Formula	Symmetry	System	Theory	Remark	Result
C12H16CaK2N12O16	C2/m, #12	Ba_K center	r²SCAN+rVV10 with HSE06 band edges	further charges may be stable	E(+1/0) - E_VBM 4.73 eV; E_CBM - E(+1/0) 1.47 eV
monoclinic HfO2	P21/c, #14	S_O–Zr_Hf complex	r2SCAN	-	E(+4/+2) - E_VBM 0.64 eV; E(+2/0) - E_VBM 1.23 eV; E(0/−1) - E_VBM 4.50 eV